DFT results

near-interface V_O, a-Al₂O₃ on bixbyite In₂O₃(001) (2.4 Å into the bixbyite In2O3 from interface 1, at a site bonded to 4 In) was studied in HSE (remark: one site in one model; one charge is only metastable; this method missed its lab check; includes rebonding), where its vertical level above valence band of bixbyite In2O3 (charge +1 to +2) equals 1.95 eV, its E(q = +2, geometry of q = +1) − E(q = +2, relaxed geometry) equals 0.91 eV and its ΔQ between the relaxed geometries of charge states +2 and +1 equals 4.6 amu^½ Å.